{"compound": "SiO₂(101) (α-cristobalite, 4.9 single silanols/nm²)", "system": "reaction O-SiH(NMe2)2* + OH → O-SiH(NMe2)(OH)* + NMe2 (ligand's substitution by a radical; following O-H* + SiH(NMe2)3 → O-SiH(NMe2)2* + HNMe2; the grafted Si is bonded to one O of the surface), 1.63 nm² cell", "method": "r2SCAN+rVV10", "remark": "not checked against measurements; a higher saddle may lie on the way; an electron probably moves, or a bond changes, on adsorption; the surface has already gained unpaired spins", "transition-state energy above the adsorbed reactants [eV]": 0.23}